Calculated properties

Crystal	Case	Functional	Remark	Result
dissociation of SiI2N(C(CH3)(NCH3))(CH3)* into Me-amd* and SiI2* on Co/Si-terminated CoSi2(110)	Me-amd: N,N'-dimethylacetamidinate	harmonic transition-state theory on r2SCAN+rVV10//rev-vdW-DF2	the same calculation in rev-vdW-DF2 missed its lab check on barriers	log10 of the forward rate constant in s⁻¹ at 200 °C 7.7; log10 of the forward rate constant in s⁻¹ at 300 °C 8.6; log10 of the forward rate constant in s⁻¹ at 400 °C 9.2
the reaction NH2* + O* → NH* + OH* on Si-terminated Mo5Si3(110)	-	harmonic transition-state theory on r2SCAN+rVV10//rev-vdW-DF2	the same calculation in rev-vdW-DF2 missed its lab check on barriers	log10 k_fwd (s⁻¹ per site, unit coverages) at 200 °C -6.4; log10 k_fwd (s⁻¹ per site, unit coverages) at 300 °C -3.0; log10 k_fwd (s⁻¹ per site, unit coverages) at 400 °C -0.6; log10 of the reverse rate coefficient in s⁻¹ per surface site at 300 °C, for unit coverages of the reacting species 1.2
the reaction Cu(CF2C(O)CHC(CF3)O)(cod)* → Cu(CF2C(O)CHC(CF3)O)* + cod* on Al/Cu-terminated η2-CuAl(001) (axes b < c < a)	cod: 1,5-cyclooctadiene	harmonic transition-state theory on rev-vdW-DF2	this method missed its lab check on barriers; only an estimate, as no saddle converged	log10 of the forward rate constant in s⁻¹ at 200 °C 3.5; log10 of the forward rate constant in s⁻¹ at 300 °C 5.1; log10 of the forward rate constant in s⁻¹ at 400 °C 6.3; log10 of the reverse rate coefficient in s⁻¹ per surface site at 300 °C, for unit coverages of the reacting species 1.0
surface step ZrF4* + AlH3* → AlH3F* + ZrF3* at the Al-terminated (110) facet of D0_23-type ZrAl3	-	harmonic transition-state theory on optB88-vdW//rev-vdW-DF2	the same calculation in rev-vdW-DF2 missed its lab check on barriers	log10 k_fwd (s⁻¹ per site, unit coverages) at 200 °C -0.3; log10 k_fwd (s⁻¹ per site, unit coverages) at 300 °C 2.1; log10 k_fwd (s⁻¹ per site, unit coverages) at 400 °C 3.8; log10 of the reverse rate coefficient in s⁻¹ per surface site at 300 °C, for unit coverages of the reacting species 9.8
surface reaction CH3OH_ads → CH3O_ads + H_ads on Mo(321) with 7.2 × 10¹⁴ cm⁻² of preadsorbed Cl	slab area 1.11 × 10⁻¹⁴ cm² per cell	harmonic transition-state theory on r2SCAN+rVV10//rev-vdW-DF2	the same calculation in rev-vdW-DF2 missed its lab check on clean surfaces' barriers	log10 of the forward rate constant in s⁻¹ at 200 °C 11.1; log10 of the forward rate constant in s⁻¹ at 300 °C 11.4; log10 of the forward rate constant in s⁻¹ at 400 °C 11.7; log10 of the reverse rate coefficient in s⁻¹ per surface site at 300 °C, for unit coverages of the reacting species -1.0
surface reaction Al(CH3)ClI* → Al(CH3)I* + Cl* over θ-CuAl2(101) (Al/Cu termination)	-	harmonic transition-state theory on optB88-vdW//rev-vdW-DF2	the same calculation in rev-vdW-DF2 missed its lab check on barriers	log10 of the forward rate constant in s⁻¹ at 200 °C 12.2; log10 of the forward rate constant in s⁻¹ at 300 °C 12.3; log10 of the forward rate constant in s⁻¹ at 400 °C 12.4; log10 of the reverse rate coefficient in s⁻¹ per surface site at 300 °C, for unit coverages of the reacting species 12.5; base-10 logarithm of the reactive sticking coefficient at 300 °C 0.0
bond scission of adsorbed PtF2 that gives PtF* and F* on platinum (111)	-	harmonic transition-state theory on optB88-vdW//rev-vdW-DF2	the same calculation in rev-vdW-DF2 missed its lab check on barriers	log10 of the forward rate constant in s⁻¹ at 200 °C 10.1; log10 of the forward rate constant in s⁻¹ at 300 °C 10.7; log10 of the forward rate constant in s⁻¹ at 400 °C 11.1; log10 of the reverse rate coefficient in s⁻¹ per surface site at 300 °C, for unit coverages of the reacting species 9.9
cleavage of SiH3CH3* into SiH2CH3* + H* on a NiSi2(111) slab terminated by Si and pre-covered by 7.8 CO per nm²	slab area 1.15 × 10⁻¹⁴ cm² per cell	harmonic transition-state theory on RPBE//rev-vdW-DF2	an adsorbed state may be short-lived; the layer has a lower arrangement that the search missed; the surface itself rearranges; the layer is metastable; the reactant is unbound in this method, so this means little	log10 of the forward rate constant in s⁻¹ at 200 °C 3.5; log10 of the forward rate constant in s⁻¹ at 300 °C 4.9; log10 of the forward rate constant in s⁻¹ at 400 °C 5.8